crystal, symmetry, system, functional, remark, result
Sr2SbSnBi, P21/m, -, HSE, doubtful: so small a gap may close between the k-points, calculated band gap 0.05 eV
PbSnHf4As6, I-42m, -0.8% isotropic strain within the (100) plane, GGA-PBEsol, -, lowest optical phonon at the zone centre (negative if imaginary) 50.84 cm⁻¹
CoV5, Cmmm, -, HSE, -, lowest optical phonon at the zone centre (negative if imaginary) 153.1 cm⁻¹
Hf3MgO4, Pm-3m, -, MACE-MPA-0 (machine-learned potential), -, formation energy -2.31 eV per atom
Al5Ga2As2Sb5, R3m, -, MACE-MPA-0 (machine-learned potential), without LO-TO splitting, highest zone-center phonon 323 cm⁻¹
chalcopyrite CdSiAs2, I-42d, -, r²SCAN, -, lowest optical phonon at the zone centre (negative if imaginary) 51.05 cm⁻¹
TaS, P-6m2, -, r²SCAN, without LO-TO splitting, highest zone-center phonon 346 cm⁻¹
CsK2SbO4, I-4, -, PBEsol+D3, -, volume 21.6 Å³ per atom